* H interstitial defect in the vicinity of the monoclinic ZrO2(001)/a-SiO2 interface, z = 6.8 Å into a-SiO2 (z = 0 at interface 2), nearest bonded atoms 1 O at q = +1 and 1 Si at q = -1: HSE06 hybrid DFT (remark: one site in one model; a metastable level; this method missed its lab check; includes rebonding) ε_opt(-1→0) above the m-ZrO2 VBM 0.73 eV, energy gained by relaxing the defect in charge state 0 from the geometry of charge state -1 2.97 eV, configuration coordinate displacement ΔQ for the 0/-1 transition 8.6 amu^½ Å